PtAg3 (Pm-3m), Fe substituting for Ag, 4.17% Fe; DFT-r2SCAN; a: 4.044 angstrom; average distance from the impurity site to the 12 nearest atoms: 2.818 angstrom; change in cell volume per atom: -0.630 %